Calculated properties

crystal; theory; C-Cl separation at the saddle point for the dissociating bond [angstrom]; magnitude of the imaginary frequency at the transition state in the rigid-slab approximation [cm^-1]; Q_ads^TS (Bader, net) [e]; zero-point energy correction to the forward activation energy [eV]
CH3Cl* → CH3* + Cl* on Hf/N-terminated HfN(100); rev-vdW-DF2; 2.10; 232; -0.42; -0.07